Simulation summary

compound  symmetry  case  method  remark  result  observed
In₃P₂As  Imm2  -  RPBE  -  bulk modulus 49 GPa  -
(100)-oriented ordered Sn₀.₅Ge₀.₅O₂ surface  Cmmm  9.7-Å-thick slab  PBEsol  -  conduction band minimum below the vacuum level 7.09 eV  -
VFe  Pm-3m  (110) surface, 8.0 Å film  PBEsol  -  average nearest-neighbor distance 2.371 angstrom; slab thickness d between the centres of the outermost atoms 6.126 angstrom; shortest nearest-neighbor distance 2.278 angstrom  -
Y₄BiSb₃  Pm3̄m  -  r2SCAN  -  bulk modulus 62 GPa  -
In2GaAlO6  R3  Hg substituting for Al, 1 in 4  PBE  -  unit-cell parameter a 5.302 angstrom; c-axis lattice parameter 14.32 angstrom; mean distance between the dopant and its 6 nearest neighbours 2.263 angstrom; per-atom volume change ΔV/V_0 3.571 %  -
A15 V₃Si  Pm3̄n  -  revPBE  doubtful  density of states within about 0.4 eV of the Fermi energy 1.191 states/eV per atom  -
lautite (CuAsS)  Pnma  (001) surface, 8.1 Å film  LDA  -  work function φ 4.99 eV  -
(110)-oriented CsCl-type CsI surface  -  12.7-Å-thick slab  HSE06  -  VBM depth below vacuum 5.62 eV  CsI (Pm-3m): ionisation energy = 6.45 eV (photoelectric threshold)
SnSi2CGe2  Imm2  -  optB88-vdW  -  density of states within about 0.2 eV of the Fermi energy 0.225 states/eV per atom  -
Ta₃WN₄  P6̄m2  molybdenum substitutional on tantalum (site 2 of 2), 1 out of 12  PBEsol  doubtful: the cell isn't fully relaxed  substitution energy E_sub 1.60 eV  -
ordered Sb₂Se₁.₅Te₁.₅  C2/m  -  revPBE  doubtful: it includes the strain energy of another functional's geometry  formation energy per atom -0.17 eV atom⁻¹  -
Zr2W2C3  R3m  neutral C interstitial, 28-atom cell, from the pure elements  PBEsol  -  defect formation enthalpy ΔH_f 0.22 eV  -
rutile-type ZrO₂  -  -  LDA  -  computed largest spacing between adjacent energy levels near the Fermi level 3.331 eV; computed gap between the highest occupied and lowest unoccupied levels 3.331 eV  ZrO2 (phase not stated): band gap = 5.8 eV
Ba₃N  P3̄1m  neutral boron interstitial defect, 24-atom simulation cell  r²SCAN+D4  -  density of states within about 0.4 eV of the Fermi energy 0.825 states/eV per atom  -
LiLa₄CuO₈  Cmmm  neutral fluorine interstitial defect, 28-atom simulation cell  LDA  -  cell spin magnetic moment 0.999 μB; highest spin moment of any atom 0.144 μB  -
W₂MoS₄Se₂  -  two-dimensional crystal  HSE06  doubtful  VBM depth below vacuum 6.19 eV  -